DFT results

As measured, BaO2 (I4/mmm) has a bulk modulus of 105 GPa. At the DFT-PBEsol level, tetragonal BaO2 (I4/mmm) shows a K0 of 80 GPa.